Simulation summary

[LAK on r2SCAN geometries] InGaZnO4 (amorphous, quench rate = 3 K/ps), O atom (bonded to 2 In and 2 Zn; 3.88 Å from the defect) at interstitial H (charge +1; as a hydroxyl; nearest metals Ga at 2.3 Å, In at 2.5 Å, In at 2.8 Å, In at 3.1 Å and Zn at 3.2 Å) (remark: such values missed their lab check; a learned potential made the glass): quadrupole coupling C_Q of ¹⁷O = 1.12 MHz
[r2SCAN with semicore states] amorphous oxide with a metal composition of In:Ga:Zn = 3:1:2, O atom (bonded to 1 In, 1 Ga and 2 Zn at 1.85 to 2.39 Å), defect-free, quenched sample 3 (remark: such values missed their lab check; a learned potential made the glass): quadrupole coupling C_Q of ¹⁷O = -3.82 MHz
[LAK on r2SCAN geometries] amorphous oxide with a metal composition of In:Ga:Zn = 3:1:1, O atom (bonded to 3 In and 1 Ga; 3.68 Å from the defect) at an O vacancy (charge +2; the missing O was bonded to 3 In; nearest metals In at 2.6 Å, In at 2.6 Å, In at 2.7 Å, In at 3.1 Å and In at 3.5 Å) (remark: such values missed their lab check; a learned potential made the glass; the sign means little, as η is near 1): quadrupole coupling C_Q of ¹⁷O = 1.39 MHz
[DFT (r2SCAN)] amorphous oxide with a metal composition of In:Ga:Zn = 1:1:4, O atom (bonded to 3 In and 1 Zn; 3.89 Å from the defect) at interstitial H (charge +1; as a hydroxyl; nearest metals Zn at 2.5 Å, In at 2.6 Å, Ga at 2.7 Å, In at 2.8 Å and Zn at 2.9 Å) (remark: such values missed their lab check; a learned potential made the glass): quadrupole coupling C_Q of ¹⁷O = 2.24 MHz, field-gradient asymmetry η = 0.40
[HSE06 on r2SCAN geometries] amorphous In-Ga mixed oxide with a molar In-to-Ga ratio of 1:5, O atom (bonded to 2 In and 2 Ga at 1.93 to 2.22 Å), defect-free, quenched sample 2 (remark: such values missed their lab check; a learned potential made the glass): quadrupole coupling C_Q of ¹⁷O = 3.88 MHz
[DFT (r2SCAN)] amorphous In2O3, O atom (bonded to 3 In; 3.21 Å from the defect) at an O vacancy holding one H (charge +1; as H on metal; the missing O was bonded to 4 In; nearest metals In at 1.9 Å, In at 2.2 Å, In at 2.3 Å, In at 2.5 Å and In at 3.7 Å) (remark: such values missed their lab check; a learned potential made the glass): quadrupole coupling C_Q of ¹⁷O = 4.43 MHz, field-gradient asymmetry η = 0.53
[DFT (r2SCAN)] amorphous In-Ga-Zn oxide (In:Ga:Zn = 1:2:1), O atom (bonded to 1 In and 2 Ga; 2.74 Å from the defect) at an O vacancy (charge +2; the missing O was bonded to 2 Ga and 1 Zn; nearest metals Zn at 2.1 Å, Ga at 2.7 Å, Ga at 2.9 Å, Ga at 3.3 Å and Ga at 3.3 Å) (remark: such values missed their lab check; a learned potential made the glass; includes a lasting rearrangement of the glass): quadrupole coupling C_Q of ¹⁷O = 4.93 MHz, field-gradient asymmetry η = 0.33
[DFT (r2SCAN)] amorphous oxide with a metal composition of In:Ga:Zn = 2:1:3, O atom (bonded to 2 In, 1 Ga and 1 Zn; 3.91 Å from the defect) at an O vacancy holding one H (charge -1; as H on metal; the missing O was bonded to 1 In, 1 Ga and 2 Zn; nearest metals In at 1.9 Å, Ga at 1.9 Å, Zn at 2.4 Å, Zn at 2.4 Å and Zn at 3.4 Å) (remark: such values missed their lab check; a learned potential made the glass; it may ionize in a larger cell; metals trap two of the electrons, and in HSE06 such forms are almost never as stable as charge +1): quadrupole coupling C_Q of ¹⁷O = 1.40 MHz, field-gradient asymmetry η = 0.56